DFT results

Within B3LYP-D4/C-PCM, Mo–O bond cleavage in MoO2(OH)-OMoO2OH (MoO3 cluster model) by HF2⁻ and NH4⁺ in aqueous solution (reactants plus 3 explicit H2O, preformed etchant complex conc. 1 M, incoming group attaches to the metal first) (remark: this method missed its lab check; the metal has fewer neighbors than in many solids, so may react far more easily than its film; the metal may hold too few waters; ωB97M-V's barriers on metals are below measured ones; forms with a further bridge, which can be much lower, were left out) is found to have a free energy rise between the two structures that determine the ωB97M-V barrier (25 °C) of -9.5 kJ/mol.